Co3Ge4 in C2/m / r2SCAN meta-GGA / formation energy E_f of the most favorable swap defect between two different elements 1.64 eV